DFT results

PBE+U run on Ba3ZrTiSnO9 (space group Amm2) (remark: doubtful: the cell and its end members may not have kept one structure) finished: energy relative to the composition-weighted average of Ba3Ti2SnO9 and Ba3Zr2SnO9 in their Cmmm forms = 1.417 meV/atom